## HF2⁻-induced splitting of VO(OH)2-OVO(OH)2 (V2O5 model cluster) at its V–O bond under aqueous conditions, 3 further explicit waters, etchant at 1 mol/L, a path on which the metal first binds the new group
ωB97M-V/SMD//B3LYP-D4 results
remark: this method missed its lab check; includes the metal's uptake of water; the metal may hold too few waters; forms with a further bridge, which can be much lower, were left out
Gibbs energy ΔG of the post-reactive complex relative to the reactants at infinite separation (25 °C): 1.1 kJ mol⁻¹

## aqueous cleavage of the Si-N bond of Si(OPO(OH)2)(OH)2-NHSiH3 (a cluster model of nitride in phosphoric acid) by HF2⁻, 3 further explicit waters, etchant at 1 mol/L, associative path
LC-ωPBE-D3(BJ)/SMD//B3LYP-D4 results
remark: this method missed its lab check
Gibbs energy ΔG of the post-reactive complex relative to the reactants at infinite separation (25 °C): -69.5 kJ mol⁻¹